DFT results

Calculations on the P6_3/mmc C (0001)/P2_12_12_1 GeF2 (011) contact with r2SCAN+rVV10 with HSE06 band edges (remark: this method failed a lab check: a barrier's change between two metals on one substrate) yield an electron barrier height of 2.26 eV and a hole barrier height of 2.88 eV. With r2SCAN with HSE06 band edges, we obtain for a RhGe contact to ZnS (110) (remark: this method failed a lab check: a barrier's change between two contacts on one III–V crystal; this method failed a lab check: a barrier's change between two nitrides or other such compounds on Si or Ge) an electron barrier height of 1.57 eV and a hole barrier height of 1.79 eV. Calculations on P6/mmm SrPd5(10-10) on R-3m KTbS2(10-14) with r2SCAN+rVV10 with HSE06 band edges (remark: this method failed a lab check: a barrier's change between two metals on one substrate; 4f levels left out) yield an electron barrier height of 1.55 eV and a hole barrier height of 1.59 eV. Calculations on Li on GaP(110) with r2SCAN with HSE06 band edges (remark: this method failed a lab check: a barrier's change between two contacts on one III–V crystal; this method failed a lab check: a barrier's change between two nitrides or other such compounds on Si or Ge) yield an electron barrier height of 0.241 eV and a hole barrier height of 1.99 eV. Calculations on monolayer ZrS3 on PtTe2 with r2SCAN+rVV10 with HSE06 band edges (remark: this method failed a lab check: a barrier's change between two contacts, against spectra) yield an electron barrier height of 0.144 eV and a hole barrier height of 1.88 eV. Calculations on the Fm-3m Au (111)/R-3 Ba2BiSbO6 (10-11) contact with r2SCAN+rVV10 with HSE06 band edges (remark: this method failed a lab check: a barrier's change between two metals on one substrate) yield an electron barrier height of 2.18 eV and a hole barrier height of 0.524 eV. Calculations on an AgMg (110)/ThO2 (111) (fluorite structure) stack with r2SCAN+rVV10 with HSE06 band edges yield an electron barrier height of 1.98 eV. Calculations on a HfGe2 contact to AlAs (001) with r2SCAN with HSE06 band edges (remark: this method failed a lab check: a barrier's change between two contacts on one III–V crystal; this method failed a lab check: a barrier's change between two nitrides or other such compounds on Si or Ge) yield an electron barrier height of 0.941 eV and a hole barrier height of 1.05 eV. Calculations on the Pm-3m Sr3SnO (100)/P-1 HfZrO4 (001) [baddeleyite (001)] contact with r2SCAN+rVV10 with HSE06 band edges (remark: this method failed a lab check: a barrier's change between two metals on one substrate) yield an electron barrier height of 0.893 eV and a hole barrier height of 4.48 eV. With r2SCAN+rVV10 with HSE06 band edges, we obtain for Fm-3m Au(111) on Pnnm RuP2(001) (remark: this method failed a lab check: a barrier's change between two metals on one substrate) an electron barrier height of 0.539 eV and a hole barrier height of 0.507 eV. Calculations on P6/mmm SrPd5(0001) on R-3m Sr3V2O8(0001) with r2SCAN+rVV10 with HSE06 band edges (remark: this method failed a lab check: a barrier's change between two metals on one substrate) yield an electron barrier height of 1.70 eV and a hole barrier height of 3.54 eV. Calculations on the P6_3/mmc Re (10-11)/I4_1/a CaWO4 (001) contact, coincidence cell 2 with r2SCAN+rVV10 with HSE06 band edges (remark: this method failed a lab check: a barrier's change between two metals on one substrate) yield an electron barrier height of 1.05 eV and a hole barrier height of 4.53 eV.